Calculated properties

Compound; Space group; Case; Theory; Remark; Result
TiNbSi4; Amm2; -; r2SCAN; -; density of states within about 0.2 eV of the Fermi energy 0.387 states/eV per atom
monoclinic MoCrSi2; P21, no. 4; (001) slab, film thickness 14.1 Å; r2SCAN; -; γ_surf 2.28 J m-2
SrLaBi; I4/mmm; -; PBE; -; atomic volume 37.0 Å^3/atom
monoclinic Hf2TiS3Se3; Cm, no. 8; -; r2SCAN+D3(BJ); -; "a 18.81 angstrom; b-axis lattice constant 3.620 angstrom; c 5.992 angstrom; ρ 6.007 g cm⁻³; avg. NN distance rNN 2.523 angstrom; conventional-cell β 90.39 degrees"
monoclinic Ga3AlP2As2; Cm, no. 8; (010) slab, film thickness 7.9 Å; RPBE; -; conduction band minimum below the vacuum level 3.88 eV
K2BrCl; P4/mmm; neutral Cl-on-Br antisite, 32-atom cell; PBEsol; -; "mean outward NN displacement Δr around the defect -0.047 angstrom; maximum displacement of a host atom from its unrelaxed position 0.048 angstrom"
trigonal SnSi5C6; P3m1, no. 156; boron incorporated on the carbon sublattice (site 6 of 6), 1 in every 24 substituted; LDA; doubtful; "net spin magnetic moment per cell 0.245 μ_B; maximum site-projected spin moment 0.038 μ_B"
Ga2AlAs3; Imm2; (010) surface, 12.2 Å film; HSE06@PBE; -; calculated bandgap energy 1.60 eV